Simulation summary

## intermetallic Mg12Ag6Al (R-3, No. 148)
r2SCAN results
mean Bader charge (Mg): 1.38 e
mean Bader charge (Ag): -2.17 e
mean Bader charge (Al): -3.53 e

## V2CoIr (P4/mmm)
r2SCAN results
mean Bader charge (V): 1.02 e
mean Bader charge (Co): -0.44 e
mean Bader charge (Ir): -1.60 e

## cesium magnesium zinc phosphide CsMgZn3P3 (Pmm2, No. 25)
r2SCAN results
mean Bader charge (Cs): 0.78 e
mean Bader charge (Mg): 1.63 e
mean Bader charge (Zn): 0.59 e
mean Bader charge (P): -1.40 e

## C26H24CoN2O12 (P-1, No. 2)
r²SCAN+rVV10 results
mean Bader charge (N): -1.33 e
mean Bader charge (H): 0.32 e
mean Bader charge (Co): 1.42 e
mean Bader charge (C): 0.33 e
mean Bader charge (O): -1.26 e

## intermetallic CuGaAl (P4/nmm, No. 129)
r2SCAN results
mean Bader charge (Cu): -1.73 e
mean Bader charge (Ga): 0.14 e
mean Bader charge (Al): 1.59 e

## Be(NO3)2·4H2O (I-42d, No. 122)
r²SCAN+rVV10 results
mean Bader charge (N): 0.89 e
mean Bader charge (H): 0.66 e
mean Bader charge (Be): 1.77 e
mean Bader charge (O): -0.89 e

## Fe3RhIr2 (Cmmm)
r2SCAN results
mean Bader charge (Fe): 0.80 e
mean Bader charge (Rh): -0.59 e
mean Bader charge (Ir): -0.91 e

## bixbyite aluminum(III) oxide
r2SCAN results
mean Bader charge (Al): 2.59 e
mean Bader charge (O): -1.73 e